Calculated properties

SnSi3 [P2/m] by PBE0 -> calculated smallest direct gap 1.244 eV
Ga3AlP2Sb2 [Cmm2], on the lattice of Ga3AlP2As2 by r2SCAN meta-GGA -> calculated smallest direct gap 0.662 eV